* BaFGdO2 in Imma: r²SCAN shear modulus μ 42 GPa, Young's modulus of elasticity 110 GPa
* SrIn2GeN4 in I-42m: r²SCAN+rVV10 shear modulus μ 53 GPa, Young's modulus of elasticity 138 GPa
* BiAsO3 in P212121: r²SCAN shear modulus μ 28 GPa, Young's modulus of elasticity 69 GPa
* AgY in Pm-3m: r²SCAN shear modulus μ 30 GPa, Young's modulus of elasticity 80 GPa
* Se4V3 in P6_3/m: PBEsol shear modulus μ 45 GPa, Young's modulus of elasticity 115 GPa
* Sr2IrO4 in I41/acd: r²SCAN shear modulus μ 54 GPa, Young's modulus of elasticity 143 GPa
* W3TcSi8 in Cmcm: r²SCAN shear modulus μ 186 GPa, Young's modulus of elasticity 439 GPa
* Cl4CuGa in P-42c: r²SCAN+rVV10 shear modulus μ 9 GPa, Young's modulus of elasticity 24 GPa
* Ba2HfS4 in I4/mmm: r²SCAN+rVV10 shear modulus μ 34 GPa, Young's modulus of elasticity 86 GPa
* Al2AsSb in P-4m2: r²SCAN+rVV10 shear modulus μ 37 GPa, Young's modulus of elasticity 94 GPa
* AgBiNb6 in Cmcm: r²SCAN shear modulus μ 26 GPa, Young's modulus of elasticity 73 GPa
* B26Li2Sr3 in Cmmm: r²SCAN shear modulus μ 116 GPa, Young's modulus of elasticity 278 GPa